At the LDA level, GeSi$_7$ (Pm) shows a K$_0$ of 94 GPa.
At the PBE level, zinc-blende CdS (F-43m) shows a K$_0$ of 53 GPa. In the lab, CdS (greenockite, P63mc) shows a bulk modulus of 62.7 GPa (single crystal, 298 K, adiabatic).
At the PET-OMat-S (machine-learned potential) level, InZrBaSi$_2$ (Cmmm) shows a K$_0$ of 53 GPa.
According to PET-OMat-S (machine-learned potential), ZrZnCu$_2$S$_4$ (I-4) has a K$_0$ of 74 GPa.
According to PBE, Al$_3$PBiSb (P3m1) has a K$_0$ of 52 GPa.
According to SevenNet-0 (machine-learned potential), MgCdZnO3 (P3m1) has a K$_0$ of 158 GPa.
At the optB88-vdW level, AlAg$_2$Li (Fm-3m) shows a K$_0$ of 75 GPa.
At the EAM (force field) level, PdCo$_3$Fe$_4$ (Im-3m) shows a K$_0$ of 185 GPa.
At the SevenNet-l3i5+D3(BJ) (machine-learned potential) level, ZrHfPb$_2$O$_6$ (R3m) shows a K$_0$ of 129 GPa.
At the GFN1-xTB (tight binding) level, SnSi9 (R3m) shows a K$_0$ of 79 GPa.
At the PBE level, SnHf$_3$O$_8$ (P-43m) shows a K$_0$ of 221 GPa.
At the PET-MAD-S 1.6 (machine-learned potential) level, NbTa$_2$HfN$_4$ (Cmmm) shows a K$_0$ of 260 GPa.